At the PBEsol on r²SCAN+rVV10 geometries level, a (100)-oriented freestanding β-Ga2O3 (C2/m) film 6 cation layers thick (indexed on a 12.2 × 3.0 × 5.8 Å cell, 2×1 cell, bare, doped with 2 Zn for Ga and 1 O vacancy per 35 Å² cell, dopants in the second cation layer) (remark: the same calculation in r2SCAN+rVV10 missed its lab check) shows a segregation energy relative to the film midplane, with E_seg < 0 meaning segregation is favourable of -0.042 eV per Zn. According to r²SCAN on r²SCAN+rVV10 geometries, a slab model of the orthorhombic Pca21 ZrO2 (100) surface (free-standing, 6 cation layers) (polar axis c, 1×2 cell, bare, doped with 1 Zn for Zr and 1 O vacancy per 51 Å² cell, dopants in the second cation layer) (remark: the same calculation in r2SCAN+rVV10 missed its lab check; the doped film is only metastable with the dopants in the middle; includes a rearrangement of a face with the dopants in the middle) has a segregation energy relative to the film midplane, with E_seg < 0 meaning segregation is favourable of -0.632 eV per Zn.